Calculated properties

According to PBEsol, ZrTiH4 (C2/m) has an electronic density of states near the Fermi level (within about 0.4 eV) of 0.335 states/eV per atom.
According to SCAN, rutile vanadium dioxide has an electronic density of states near the Fermi level (within about 0.4 eV) of 0.442 states/eV per atom, a spin polarisation in the vicinity of the Fermi level of 98.99 % and a maximum site-projected spin moment of 1.111 μ_B.